Computed values

amorphous InGaZnO4 of low density (4.75 g/cm³), Ga atom (bonded to 4 O; 2.93 Å from the defect) at interstitial H (charge -1; as a hydroxyl; nearest metals In at 2.5 Å, Zn at 2.5 Å, In at 2.8 Å, Ga at 2.9 Å and In at 3.0 Å)
functional: r2SCAN meta-GGA
remark: not checked against measurements; a learned potential made the glass; metals trap two of the electrons, and in HSE06 such forms are almost never as stable as charge +1; without the cell's charged background, about 0.2 eV higher per unit of positive charge; with the core hole its sign may differ
initial-state gallium 1s core-electron binding energy minus its mean value in the film without defects: -0.07 eV
ΔE$_B$(Ga 1s, initial state) with respect to the same site in the defect-free cell: 0.03 eV